Calculated properties

- YNi4Al [Cmmm, orthorhombic]: DFT (PBEsol) (remark: without LO-TO splitting) highest optical phonon frequency at Γ 404 cm-1
- ordered YInSe2.5S0.5 [Cm, monoclinic], -1.5% uniaxial strain along [001]: r²SCAN+D3(BJ) (remark: without LO-TO splitting) highest optical phonon frequency at Γ 289 cm-1
- magnetite (iron(II,III) oxide) [Fd-3m, cubic], at 10 GPa: r2SCAN meta-GGA (remark: without LO-TO splitting) highest optical phonon frequency at Γ 671 cm-1 [measured: Fe3O4 (inverse spinel, Fd-3m) at ambient pressure: highest zone-centre phonon = 668 cm⁻¹ (A1g Raman mode, Raman spectroscopy)]
- Ba2LaNbO6 [R-3, rhombohedral]: r2SCAN meta-GGA (remark: without LO-TO splitting) highest optical phonon frequency at Γ 765 cm-1
- ordered AgGaS0.5Se1.5 [C2, monoclinic], +0.8% biaxial strain in the (001) plane: HSE06 hybrid DFT (remark: without LO-TO splitting) highest optical phonon frequency at Γ 335 cm-1
- Ga2InAsSb2 [Imm2, orthorhombic]: r2SCAN meta-GGA (remark: without LO-TO splitting) highest optical phonon frequency at Γ 229 cm-1
- L12 CrPd3 [Pm-3m, cubic]: r2SCAN meta-GGA (remark: not the ground state; without LO-TO splitting) highest optical phonon frequency at Γ 219 cm-1
- Sr2LuBiO6 [C2/m, monoclinic]: DFT (PBEsol) (remark: without LO-TO splitting) highest optical phonon frequency at Γ 660 cm-1
- WPtAu [P4/nmm, tetragonal]: HISS (remark: without LO-TO splitting) highest optical phonon frequency at Γ 235 cm-1
- PbSe2 [I4/mcm], +1.5% uniaxial strain along [100]: optPBE-vdW (remark: without LO-TO splitting) highest optical phonon frequency at Γ 247 cm-1
- Ta2WSiC4 [P3m1, trigonal], -1.6% biaxial strain in the (0001) plane: MACE-MPA-0 (machine-learned potential) (remark: without LO-TO splitting) highest optical phonon frequency at Γ 604 cm-1
- Zn3HfTi2N6 [C2/m, monoclinic]: DFT (PBEsol) (remark: without LO-TO splitting) highest optical phonon frequency at Γ 665 cm-1
- AgCu2VSe4 [P-42m, tetragonal]: PET-OMAD-S (machine-learned potential) (remark: without LO-TO splitting) highest optical phonon frequency at Γ 332 cm-1
- vanadium monoxide [P4/nmm, tetragonal]: DFT (PBEsol) (remark: without LO-TO splitting) highest optical phonon frequency at Γ 488 cm-1
- Bi3AsSe3Te3 [R3m, rhombohedral]: rVV10 (remark: without LO-TO splitting) highest optical phonon frequency at Γ 175 cm-1
- ordered In2Se2.5S0.5 [Pm, monoclinic], on the lattice of Sc4Se5S: DFT (PBEsol) (remark: without LO-TO splitting) highest optical phonon frequency at Γ 311 cm-1